Simulation summary

Pa3C(013) surface (space group Immm)
functional: r2SCAN+rVV10
surface energy: 1.78 J/m²